Calculated properties

compound  symmetry  case  functional  result
Ca3Hg2Ga  P4/mmm, tetragonal  on the lattice of Ca3Ag2Ga  MACE-MPA-0 (machine-learned potential)  lowest zone-center optical phonon frequency (negative if imaginary) 44.70 cm-1
MgScPtRh  F-43m, cubic  -  hybrid DFT (HSE06)  lowest zone-center optical phonon frequency (negative if imaginary) 138.9 cm-1
Na3TaSe4  I-42m, tetragonal  -  DFT (PBEsol)  lowest zone-center optical phonon frequency (negative if imaginary) 26.49 cm-1; relative permittivity ε_r (electronic contribution, averaged over directions) 3.877; long-wavelength refractive index n_∞ averaged over polarisation directions 1.969; birefringence (n_e − n_o) -0.018
AuGaTe2  I-42d, tetragonal  +1.2% uniaxial strain along [110]  DFT (PBEsol)  lowest zone-center optical phonon frequency (negative if imaginary) 23.30 cm-1